Task: estimate the transition-state theory on optB88-vdW//r2SCAN+rVV10 result for MoCl5 adsorbed on a full inhibitor layer of hexanethiol (bound by HexSH → C6H13* + S* + ½ H2; 2.6 per nm²) on bare Mo(110) slab (1.54 nm² surface unit cell) (remark: not checked against measurements; the adsorbed precursor is ionized, so this holds only at about one per cell; with estimated vibrations).
Answer: Arrhenius Ea for molecular desorption at 400 °C 1.75 eV, log10(k_des/s⁻¹) for molecular desorption at 250 °C -0.1, log10(k_des/s⁻¹) for molecular desorption at 400 °C 3.7 and log10(k_des/s⁻¹) for molecular desorption at 550 °C 6.1

Task: estimate the DD-RSH-CAM result for cerium at the silicon position (Ce_Si) in α-quartz silicon(IV) oxide [P3221].
Answer: nearest-neighbour Ce–O distance, charge state +2 1.96 Å, Ce off-site displacement, q = +2 1.43 Å, nearest-neighbour Ce–O distance, charge state +1 1.98 Å, Ce off-site displacement, q = +1 1.39 Å, nearest-neighbour Ce–O distance, charge state 0 2.03 Å and Ce off-site displacement, q = 0 0.29 Å

Task: estimate the DFT (r2SCAN) result for an O vacancy holding one H in amorphous InGaZnO4 of low density (4.75 g/cm³) (charge 0, with H bonded to Ga at 1.61 Å, Ga at 1.91 Å, and 2.31 Å from the nearest O) (remark: a learned potential made the glass).
Answer: Bader charge of H -0.46 e

Q: What does RPBE on rescaled r2SCAN geometries give for a freestanding 0.84-nm-thick (0001)-oriented thin film of hexagonal vanadium disilicide (VSi2) [P6222] (d = 4 ML, current parallel to [10-10], T = 300 K) (remark: not checked against measurements)?
A: The ballistic-limit G/W is 3.70 G₀/nm, the ballistic conductance per unit cross-sectional area is 0.336 ×10¹⁵ S/m², the ratio of ballistic conductance per cross-sectional area to that of the bulk is 0.819, the (σ/τ)/(σ/τ)_bulk at equal constant τ is 1.04 and the percentage of ballistic conductance carried by majority-spin electrons is 38 %.

Task: estimate the PBE0-D3(BJ)//ωB97X-D3(BJ) result for the gas-phase ion-pair formation e⁻ + InMe(SH) → In(SH)⁺ + CH3⁻ + e⁻ (remark: not checked against measurements).
Answer: thermochemical threshold at 0 K 9.38 eV

Q: What does r2SCAN ΔSCF on r2SCAN+rVV10 geometries give for a C atom (in CH3; bonded to 3 H, and to 3 Ru of the surface) of reacted AlHMe2 (split into CH4Al (on Ru) and CH3 (on Ru)) on Ru(0001) (clean surface) (coverage 0.99 × 10¹⁴ cm⁻²) (remark: not checked against measurements; other products may be lower)?
A: The core-level C 1s binding-energy shift (relative to C bonded to 3 H and Al in gaseous AlHMe2, after adding the adsorbate-free surface's work function) is -0.53 eV, the initial-state part of the C 1s shift (relative to C bonded to 3 H and Al in gaseous AlHMe2, after adding the adsorbate-free surface's work function) is 2.78 eV and the final-state (screening) part of the C 1s shift (relative to C bonded to 3 H and Al in gaseous AlHMe2, after adding the adsorbate-free surface's work function) is -3.31 eV.

Task: estimate the PBE0-D3(BJ)//ωB97X-D3(BJ) result for the gas-phase dissociation Mo(NtBu)2(NH2)2 → Mo(NtBu)(NH2)2 + NtBu (remark: not checked against measurements; a ground state's spin is unsure).
Answer: BDE(0 K) 4.93 eV

Q: What does PBEsol ΔSCF on r2SCAN+rVV10 geometries give for a C atom (bonded to 3 H and Pt; 5.5 Å above the adsorbate-free surface's top heavy atom; one of 2 alike) of intact adsorbed Pt(MeCp)Me3 on bare CoSi2(111), ending in a Si-Co-Si trilayer (coverage 0.91 per nm²) (remark: not checked against measurements; a charge-transfer final state, so the main line may lie higher)?
A: The C 1s CLS vs. C bonded to 3 H and Pt in gaseous (CH3C5H4)Pt(CH3)3, aligned to the vacuum level by adding the adsorbate-free slab's work function is 0.17 eV.

Task: estimate the PBE0-D3(BJ)/SMD//B3LYP-D4 with 12 explicit outer waters result for [Ba(H2O)9]^2+ + NH3 <=> [Ba(NH3)(H2O)8]^2+ + H2O (aqueous) (remark: the same calculation in ωB97M-V/SMD missed its lab check; the method's mean absolute error on like measurements is 2.2 log units).
Answer: binding constant expressed as log10 K at 25 °C -0.4

Task: estimate the RPBE-D3//r2SCAN+rVV10 result for adsorption system of SiCl4 on hydroxylated HfO2(-111) (monoclinic phase), 2.3 terminal and 2.3 bridging OH nm^-2 (associative (non-dissociative) adsorption at 0.76 nm⁻²) (remark: not checked against measurements; at best metastable, as a reacted form is lower in r2SCAN+rVV10).
Answer: E_slab+ads − E_slab − E_ads,free -0.86 eV

Task: estimate the RPBE//rev-vdW-DF2 result for the reaction HfCp(NH)* → HfCpN* + H* on Hf/N-terminated HfN(100) (remark: the program warned about an electronic state; the barrier may be too low, as DFT didn't follow the whole path).
Answer: activation energy from the adsorbed reactant 1.07 eV

Task: estimate the r2SCAN+rVV10 result for initially bare Al(110), after adsorbing 2.2 O per nm² (0.90 nm² cell) (remark: from a provisional projection).
Answer: mean ICOHP per O-Al bond, added O with 3 Al neighbors -5.02 eV and ⟨ICOBI⟩(O–Al), added O, CN_Al = 3 0.49

Task: estimate the r2SCAN+rVV10 result for ML SnSe (structure type: SnS) (in a form with the polar displacement turned along the zigzag axis, on the polar form's lattice) (remark: not checked against measurements).
Answer: E_tot w.r.t. the polar form 70.18 meV per 4-atom cell

Task: estimate the unimolecular rate theory on ωB97M(2)//PBE0-D3(BJ) result for gaseous dmbd (10 Pa in 100 Pa of N2, dmbd: 2,3-dimethylbutadiene) (remark: the same calculation in ωB97M-V missed its lab check on main-group rates; faster routes may be missing).
Answer: decadic logarithm of the maximum total rate coefficient for single-step unimolecular decomposition in s⁻¹ at 100 °C -34.7, decadic logarithm of the maximum total rate coefficient for single-step unimolecular decomposition in s⁻¹ at 200 °C -23.1, decadic logarithm of the maximum total rate coefficient for single-step unimolecular decomposition in s⁻¹ at 300 °C -15.5, decadic logarithm of the maximum total rate coefficient for single-step unimolecular decomposition in s⁻¹ at 400 °C -10.2 and minimum possible temperature for the overall single-step unimolecular decomposition rate to reach 0.01 s⁻¹ 650 °C

Task: estimate the r2SCAN on HSE06 geometries result for the carbon–oxygen complex (C_Si–O_N) in beta-trisilicon tetranitride [P63/m] (charge 0, spin 1/2, on the N site with 3 Si at a mean 1.73 Å, about Cs symmetry, nucleus: N with 1 C at 1.44 Å and 2 Si at 1.77 Å, 1.44 Å from the atom with the most spin).
Answer: local spin population from Voronoi analysis 0.066 electrons

Task: estimate the scalar-relativistic LDA result for a single gas-phase pair of neutral Ni and Pt atoms (lowest electronic state found, head-on collision, vs. center-of-mass energy) (remark: not checked against measurements; lacks spin-orbit coupling, which matters here).
Answer: r_min at 1 eV 1.657 Å, r_min at 3 eV 1.606 Å, r_min at 10 eV 1.485 Å, r_min at 30 eV 1.312 Å and r_min at 100 eV 1.081 Å

Task: estimate the hybrid DFT (HSE06) result for the intralayer S interstitial in freestanding monolayer 2H-WS2 under 2% biaxial compressive strain (remark: the same atoms are lower as another defect; such sites, shapes and spins missed their lab check).
Answer: N_↑ − N_↓ (q = +2) 0.0 μB, N_↑ − N_↓ (q = +1) 1 μB and N_↑ − N_↓ (q = 0) 0.0 μB

Task: estimate the PBE0-D3(BJ) result for gaseous Sn(tfac)2 (tfac: trifluoroacetylacetonato).
Answer: r_min(Sn–O), centre to ligand 2.151 Å, longest Sn–O coordination distance at the Sn center 2.285 Å, IAO net atomic charge on the central tin atom 1.01 e and Bader partial charge on the Sn centre 1.48 e

Q: What does DD-PBE0 on HSE06 geometries give for interstitial Si in zinc-blende SiGe [F-43m] (an ordered alloy, charge -1, spin 1/2, about C1 symmetry, nucleus: Ge with 2 Ge at 2.39 to 2.59 Å and 2 Si at 2.53 to 2.55 Å, part of the defect and with the most spin) (remark: the state is in doubt; probably depends on the cell's size)?
A: The local spin population from Voronoi analysis is 0.128 electrons.

Q: What does transition-state theory on HSE06-D3(BJ)//r2SCAN+rVV10 give for the reaction Br* + H* → HBr(g) (recombinative desorption) at the two atoms of one dimer (Si-Br and Si-H) on otherwise hydrogen-covered silicon (001)-(2×1) surface (surface cell area 2.36 nm²) (remark: r2SCAN+rVV10 missed its lab check on barriers; a lower path may exist; the products lie above the transition state)?
A: The log k (base 10, s⁻¹), 400 °C is -7.5, the log k (base 10, s⁻¹), 600 °C is -2.5, the log k (base 10, s⁻¹), 800 °C is 0.7 and the log k (base 10, s⁻¹), 1000 °C is 2.9.

Task: estimate the r2SCAN+rVV10//rev-vdW-DF2 result for AlF3* on γ-TiAl(110) with Al termination (remark: the same calculation in rev-vdW-DF2 missed its lab check on binding energies; the slab's lower magnetic state isn't used).
Answer: adsorption Gibbs free energy ΔG_ads(T, p) at T = 200 °C and p = 10 Pa, harmonic approximation -1.22 eV, adsorption Gibbs free energy ΔG_ads(T, p) at T = 300 °C and p = 10 Pa, harmonic approximation -0.96 eV and adsorption Gibbs free energy ΔG_ads(T, p) at T = 400 °C and p = 10 Pa, harmonic approximation -0.72 eV

Q: What does scalar-relativistic CCSD(T) give for a single gas-phase pair of neutral Y and In atoms (energy: CM frame, scattering: classical, potential: repulsive part, state: lowest found) (remark: not checked against measurements; less sure, as one determinant describes the pair poorly)?
A: The transport cross section at 100 eV is 5.29 Å², the transport cross section at 300 eV is 3.26 Å², the transport cross section at 1000 eV is 1.83 Å² and the transport cross section at 3000 eV is 0.969 Å².

Task: estimate the DFT (r2SCAN) result for Sc on Ni's site in B2 NiAl [Pm-3m] (remark: not checked against measurements).
Answer: elastic dipole P, with Pij = P δij (positive for expansion of the host) 15.7 eV

Q: What does PBE0-D3(BJ) give for the gas-phase reaction AlH2Br → AlBr + H2 (remark: not checked against measurements)?
A: The reaction enthalpy at 298 K is 69.3 kJ mol⁻¹ and the ΔS at 298 K and 1 bar is 105 J/(mol K).

Task: estimate the transition-state theory on rev-vdW-DF2//r2SCAN+rVV10 result for the reaction O-H* + HfCl4 → O-HfCl3* + HCl at a full inhibitor layer of trimethoxy(propyl)silane (bound by Si(nPr)(OMe)3 + H* → SiC5H13O2* + CH4O; 2.0 per nm²) on amorphous TiO2 with 4.1 OH per nm² (1.46 nm² cell, gas at 10 Pa) (remark: not checked against measurements; from a constrained structure, not a true saddle; one patch of a glass that a learned potential made; the rate leaves out the wait in a deeper state, so may be far too fast; the top may be a constrained point on the way into the layer; with estimated vibrations).
Answer: base-10 logarithm of the per-site net rate in s⁻¹ at 150 °C, assuming no competing reactions 1.2, base-10 logarithm of the per-site net rate in s⁻¹ at 250 °C, assuming no competing reactions 0.8 and base-10 logarithm of the per-site net rate in s⁻¹ at 350 °C, assuming no competing reactions 0.5

Task: estimate the DFT-PBEsol result for Al-substituted Si site in an a-SiO2 stack with TiN(001) electrodes on both sides and 1.7 more O per square nanometre (2.1 Å from the outermost atomic plane of the electrode at interface 1, coordinated by 1 N and 3 O, 8.6×10¹³ cm⁻²) (remark: one site in one model; only its sign was checked against measurements).
Answer: shift of the metal/oxide barrier for electrons (positive toward higher effective work function) 0.28 eV

Q: What does DFT (r2SCAN) give for rock-salt TiN [Fm-3m] (remark: not checked against measurements)?
A: The spin-summed Fermi surface area is 50.9 Å⁻², the average Fermi velocity is 7.59 ×10⁵ m/s and the electronic density of states at the Fermi energy, N(EF) is 0.407 states/(eV atom).

Q: What does DFT-PBEsol give for a 2-atom Ag cluster on θ-TaN(0001), with a full layer of NH in the places of the next N (unreacted with the surface) (remark: the same calculation in r2SCAN+rVV10 missed its lab check; an idealized termination)?
A: The energy of the heaped or upright form less the flat-lying form is -0.30 eV.

Task: estimate the PBE0-D3(BJ)/SMD//B3LYP-D4 result for F⁻ attack on a Si(OH)3-GeH3 cluster representing SiGe with Si–Ge bond rupture in aqueous medium (3 additional explicit H₂O, etchant at 1 mol L⁻¹, associative reaction path) (remark: this method missed its lab check).
Answer: relative free energy of the product complex (PC) at 25 °C, with the sum of the isolated reactants set to zero -55.4 kJ mol⁻¹

Task: estimate the r2SCAN+rVV10 result for the band of the scissor of NH2 bonded to Al (6 modes per cell) at the reacting site before the step N-H* + MoO2Cl2 → N-MoO2Cl* + HCl on (10-10) surface of AlN with one NH2 group bonded to each outermost aluminum and one hydrogen atom to each outermost nitrogen (0.9 nm² supercell) (remark: not checked against measurements).
Answer: per-cell infrared absorption intensity for light polarized normal to the surface 110 km/mol

Task: estimate the ωB97X-D3(BJ) result for gaseous ZnS (name: zinc monosulfide).
Answer: zero-point energy correction 0.029 eV and vibrational wavenumber in the harmonic approximation 469 cm⁻¹

Q: What does LAK on r2SCAN geometries give for an O atom (bonded to 2 In and 1 Ga; 3.94 Å from the defect) at interstitial H (charge +1; as a hydroxyl; nearest metals In at 2.4 Å, In at 2.6 Å, In at 2.7 Å, Zn at 2.7 Å and In at 3.1 Å) in a-In–Ga–Zn–O with cation ratio In:Ga:Zn = 4:1:1 (remark: such values missed their lab check; a learned potential made the glass)?
A: The ¹⁷O quadrupolar coupling constant C_Q is 4.98 MHz.